Calculated properties

electron attachment to an isolated MgI(NH2) molecule with dissociation into neutral MgI and the NH2⁻ anion by r²SCAN-D4//ωB97X-D3(BJ) (remark: not checked against measurements) -> thermodynamic threshold (T = 0 K) 2.75 eV
gas-phase dissociative ionization e⁻ + NEt → CH3CHN + H⁺ + 2 e⁻, parent molecule: ethylnitrene by ωB97M-V//ωB97X-D3(BJ) (remark: not checked against measurements) -> thermodynamic threshold (T = 0 K) 14.72 eV
ionizing collision of an electron with a free MoOBr3 molecule producing MoOBr2 + Br⁺ + 2e by ωB97M-V//ωB97X-D3(BJ) (remark: not checked against measurements) -> thermodynamic threshold (T = 0 K) 14.25 eV
reaction BHF2(g) + e⁻ → BHF⁺(g) + F⁻(g) + e⁻ by PBE0-D3(BJ)//ωB97X-D3(BJ) (remark: not checked against measurements) -> thermodynamic threshold (T = 0 K) 12.11 eV
the gas-phase ion-pair formation e⁻ + AlMe2Et → AlMeEt⁺ + CH3⁻ + e⁻ by ωB97M-V//ωB97X-D3(BJ) (remark: not checked against measurements) -> thermodynamic threshold (T = 0 K) 9.51 eV
the gas-phase dissociative electron attachment e⁻ + FSO3H → SO2(OH)⁻ + F, parent molecule: fluorosulfonic acid by PBE0-D3(BJ)//ωB97X-D3(BJ) (remark: not checked against measurements) -> thermodynamic threshold (T = 0 K) 1.35 eV
the gas-phase ion-pair formation e⁻ + GaFBr → GaBr⁺ + F⁻ + e⁻ by r²SCAN-D4//ωB97X-D3(BJ) (remark: not checked against measurements) -> thermodynamic threshold (T = 0 K) 9.59 eV
the gas-phase dissociative electron attachment e⁻ + AlMe2F → AlMe2⁻ + F by PBE0-D3(BJ)//ωB97X-D3(BJ) (remark: not checked against measurements) -> thermodynamic threshold (T = 0 K) 5.88 eV
reaction GaClI(g) + e⁻ → GaCl⁺(g) + I⁻(g) + e⁻ by r²SCAN-D4//ωB97X-D3(BJ) (remark: not checked against measurements) -> thermodynamic threshold (T = 0 K) 7.95 eV
gas-phase ion-pair formation e⁻ + RuCpEt(CO)2 → RuCpEt(CO)⁻ (rearranged) + CO⁺ + e⁻ by PBE0-D3(BJ)//ωB97X-D3(BJ) (remark: not checked against measurements) -> thermodynamic threshold (T = 0 K) 14.94 eV
dissociative attachment of a free electron to an isolated NCl molecule producing N and Cl⁻ by B2GP-PLYP-D3(BJ)//ωB97X-D3(BJ) (remark: not checked against measurements) -> thermodynamic threshold (T = 0 K) -0.86 eV
gas-phase dissociative electron attachment e⁻ + GeMe2F2 → GeMeF2 + CH3⁻ by r²SCAN-D4//ωB97X-D3(BJ) (remark: not checked against measurements) -> thermodynamic threshold (T = 0 K) 3.35 eV
gas-phase dissociative ionization e⁻ + CH2SiMe3 → CH3Si(CH)(CH3)2⁺ (rearranged) + H + 2 e⁻, parent molecule: trimethylsilylmethyl radical by PBE0-D3(BJ)//ωB97X-D3(BJ) (remark: not checked against measurements) -> thermodynamic threshold (T = 0 K) 9.96 eV
gas-phase dissociative electron attachment e⁻ + SiHMeCl2 → SiHCl2⁻ + CH3 by CCSD(T)//ωB97X-D3(BJ) (remark: not checked against measurements) -> thermodynamic threshold (T = 0 K) 1.62 eV
dissociative electron attachment to gas-phase SiH3(SH) producing SiH3⁻ and SH by PBE0-D3(BJ)//ωB97X-D3(BJ) (remark: not checked against measurements) -> thermodynamic threshold (T = 0 K) 2.33 eV
gas-phase dissociative ionization e⁻ + AlMe(SiH3) → Al(SiH3)⁺ + CH3 + 2 e⁻ by B2GP-PLYP-D3(BJ)//ωB97X-D3(BJ) (remark: not checked against measurements) -> thermodynamic threshold (T = 0 K) 9.32 eV
gas-phase dissociative electron attachment e⁻ + SiMe3(NHMe) → SiMe3 + NHMe⁻ by r²SCAN-D4//ωB97X-D3(BJ) (remark: not checked against measurements) -> thermodynamic threshold (T = 0 K) 3.75 eV
F⁻ production by DEA to gas-phase WF4Cl2 with WF3Cl2 as the neutral fragment by ωB97M-V//ωB97X-D3(BJ) (remark: not checked against measurements) -> thermodynamic threshold (T = 0 K) 0.89 eV
electron attachment to an isolated GaCl2(NSi2H6) molecule with dissociation into neutral GaCl2 and the NSi2H6⁻ anion by B2GP-PLYP-D3(BJ)//ωB97X-D3(BJ) (remark: not checked against measurements) -> thermodynamic threshold (T = 0 K) 1.12 eV
F⁻ production by DEA to gas-phase GaFBr2 with GaBr2 as the neutral fragment by r²SCAN-D4//ωB97X-D3(BJ) (remark: not checked against measurements) -> thermodynamic threshold (T = 0 K) 1.76 eV
dissociative electron ionisation of an isolated TaO2(OH) molecule into TaO2⁺, neutral OH and 2 outgoing electrons by B2GP-PLYP-D3(BJ)//ωB97X-D3(BJ) (remark: not checked against measurements) -> thermodynamic threshold (T = 0 K) 13.46 eV
gas-phase ion-pair formation e⁻ + IMe → C5H7N2⁺ (SMILES [CH2]n1[c-][n+](C)cc1) + H⁻ + e⁻, parent molecule: 1,3-dimethylimidazol-2-ylidene by B2GP-PLYP-D3(BJ)//ωB97X-D3(BJ) (remark: not checked against measurements) -> thermodynamic threshold (T = 0 K) 10.20 eV
gas-phase dissociative electron attachment e⁻ + SeHPh → SeH + Ph⁻ by B2GP-PLYP-D3(BJ)//ωB97X-D3(BJ) (remark: not checked against measurements) -> thermodynamic threshold (T = 0 K) 2.13 eV
OH⁺ + TeO(OH) + 2e⁻ fragmentation channel of gas-phase TeO(OH)2 under electron impact by B2GP-PLYP-D3(BJ)//ωB97X-D3(BJ) (remark: not checked against measurements) -> thermodynamic threshold (T = 0 K) 16.07 eV